clean TiN(100) surface, reaction C4H7O* + H2O → butanal + OH* at a full inhibitor layer of butanal (bound by butanal → C4H7O* + ½ H2; 5.6 per nm²), 1.78 nm² supercell, gas pressure 10 Pa | transition-state theory on optB88-vdW//r2SCAN+rVV10 (remark: r2SCAN+rVV10 missed its lab check on layers' densities and losses; other bonds change too) | log10(k_−1/s⁻¹) for the reverse step at 250 °C 7.5 | Arrhenius activation energy for desorption of the gaseous product at 250 °C 1.13 eV | lg(k_des/s⁻¹) for gaseous product desorption, T = 250 °C 9.2
bare W(110), reaction [C6H6N]* + HfCp2Me2 → Me* + [C6H6N]Hf(C5H5)2Me* (HfCp2Me2 = bis(cyclopentadienyl)dimethylhafnium) at a full inhibitor layer of aniline (bound by aniline → C6H6N* + ½ H2; 2.7 per nm²), 1.48 nm² cell, gas at 10 Pa | transition-state theory on optB88-vdW//r2SCAN+rVV10 (remark: not checked against measurements; from a constrained structure, not a true saddle; with estimated vibrations) | log10(k_−1/s⁻¹) for the reverse step at 250 °C 8.9
bare copper(111), reaction C4H9S* + H2 → Et2S + H* at a full inhibitor layer of diethyl sulfide (bound by Et2S → C4H9S* + ½ H2; 2.7 per nm²), 1.48 nm² supercell, gas pressure 10 Pa | transition-state theory on rev-vdW-DF2//r2SCAN+rVV10 (remark: r2SCAN+rVV10 missed its lab check on layers' densities and losses) | log10(k_−1/s⁻¹) for the reverse step at 250 °C 0.5 | log10 γ (γ = reaction probability per collision) at 250 °C -7.8
Ru(0001), with a quarter layer of O in hcp hollows (2×2), reaction C3H9Si* → CH3* + C2H6Si* at a full inhibitor layer of (dimethylamino)trimethylsilane (bound by SiMe3(NMe2) → SiC3H9* + C2H6N*; 1.1 per nm²), 1.76 nm² cell | transition-state theory on rev-vdW-DF2//r2SCAN+rVV10 (remark: r2SCAN+rVV10 missed its lab check on layers' densities and losses; the products may lie far above their lowest places; with estimated vibrations) | log10(k_−1/s⁻¹) for the reverse step at 250 °C 11.4
non-crystalline Al2O3 with 7.2 surface OH groups per square nanometer, reaction O-H* + Hf(OiPr)4 → O-Hf(OiPr)3* + iPrOH (Hf(OiPr)4 = tetraisopropoxohafnium), 2.22 nm² supercell, gas pressure 10 Pa | transition-state theory on ωB97M-V//r2SCAN+rVV10 (remark: r2SCAN+rVV10 missed its lab check on sticking probabilities; a lower path may exist; one patch of a glass that a learned potential made; the slab has a lower form) | log10(k_−1/s⁻¹) for the reverse step at 250 °C 6.6
bare Mo(110), reaction Mo(CO)6 → Mo(CO)5* + CO* at a full inhibitor layer of hexafluoroacetylacetone (enol) (bound by Hhfac → C5HO2F6* + ½ H2; 2.6 per nm²), less one molecule per cell,, 1.54 nm² cell, gas at 10 Pa | transition-state theory on optB88-vdW//r2SCAN+rVV10 (remark: not checked against measurements; from a constrained structure, not a true saddle; the top may be a constrained point on the way into the layer; with estimated vibrations) | log10(k_−1/s⁻¹) for the reverse step at 250 °C -9.4 | log10 γ (γ = reaction probability per collision) at 250 °C -1.7
non-crystalline HfO2 with 6.7 surface OH groups per square nanometer, reaction Hf(NEtMe)4 → HfC12H32N4(H)* (in which the surface's O-H bond parts, with what it took from the surface in brackets; Hf(NEtMe)4 = tetrakis(ethylmethylamido)hafnium) at a full inhibitor layer of butylphosphonic acid (bound by BuPO3H2 + OH* → PC4H10O3* + H2O; 3.3 per nm²), less one molecule per cell,, 1.19 nm² supercell, gas pressure 10 Pa | transition-state theory on rev-vdW-DF2//r2SCAN+rVV10 (remark: not checked against measurements; from a constrained structure, not a true saddle; one patch of a glass that a learned potential made; with estimated vibrations) | log10(k_−1/s⁻¹) for the reverse step at 250 °C 7.0
Si(100)(2×1) saturated with one NH2/H pair per dimer (all NH2 on one side of the row), reaction N-H* + MoCl5 → N-MoCl4* + HCl, 1.18 nm² supercell, gas pressure 10 Pa | transition-state theory on r2SCAN+rVV10 (remark: this method missed its lab check on sticking probabilities; a higher saddle may lie on the way; other bonds change too; the adsorbed by-product has given its proton to another atom; the saddle covers only part of the step; the saddle may be that of another motion) | log10(k_−1/s⁻¹) for the reverse step at 250 °C 9.3